{"formula": "BiSnSbTe4", "case": "two-dimensional structure, two monolayers stacked with a 180° twist, tellurium above bismuth", "xc": "DFT (LDA)", "calculated bandgap [eV]": 0.47}
{"formula": "Zr3Hf3C2N2", "sg": "Pm, #6", "case": "superlattice, 2/2 stacking", "xc": "DFT (LDA)", "average distance between Zr and its 3 nearest neighbours [angstrom]": 2.261, "average distance between Hf and its 3 nearest neighbours [angstrom]": 2.229}
{"formula": "ScN", "sg": "Fm-3m, #225", "xc": "DFT (LDA)", "cell length a [angstrom]": 4.436, "volumetric mass density [g cm⁻³]": 4.488, "average nearest-neighbor distance [angstrom]": 2.218, "average distance between Sc and its 6 nearest neighbours [angstrom]": 2.218, "lab value": "a = 4.496 Å (NaCl type, 298 K), density 4.21 g/cm³ (cubic, theoretical (fully dense) density)"}
{"formula": "NbV2CN2", "sg": "Amm2, #38", "xc": "DFT-r2SCAN", "near-Fermi-level density of states (DOS, window half-width ≈ 0.4 eV) [states/eV per atom]": 0.352}